crystal	space group	system	functional	remark	result
bare Rh(111)	-	band of the Rh-N stretch of NH2 bonded to N and Rh (mixed with the skeletal bend at NH bonded to N and two Rh; one mode per cell) at the reacting site after the step N2H4 → NHNH2* + H* (N2H4 dissociates at a bond to H), 1.0 nm² cell	r²SCAN+rVV10	such values missed their lab check in r2SCAN+rVV10; the product may have lower forms	harmonic frequency 413 cm-1; harmonic wavenumber after deuteration (H → D) 383 cm-1
OH-terminated amorphous InGaZnO<sub>4</sub> (6.9 OH nm⁻²)	-	band of the antisymmetric Mo-O stretch of O bonded to Mo (one mode per cell) at the reacting site after the step O-H* + MoO2Cl2 → O-MoO2Cl* + HCl, lateral cell size 1.2 nm²	r²SCAN+rVV10	such values missed their lab check in r2SCAN+rVV10; one small patch, and a learned potential made the glass; the product may have lower forms	harmonic frequency 936 cm-1; harmonic wavenumber after deuteration (H → D) 935 cm-1
diamond-cubic Ge	Fd-3m	B on Ge's site next to N on Ge's site, at the measured lattice, charge 0, C3v symmetry, local vibrational mode: the highest of 3, 2-fold degenerate	DFT (r2SCAN)	-	harmonic vibrational frequency 616 cm-1; harmonic frequency calculated in the 64-atom host supercell with one k-point 629 cm-1; harmonic vibrational frequency with the defect's ¹¹B replaced by ¹⁰B 644 cm-1
ZB indium(III) phosphide	-	Sn<sub>In</sub>-H<sub>i</sub> complex, charge 0, C3v symmetry, local vibrational mode: the highest of 4, mainly a stretch of P-H	PBEsol at r²SCAN's lattice	-	harmonic frequency calculated in the 64-atom host supercell with one k-point 2051 cm-1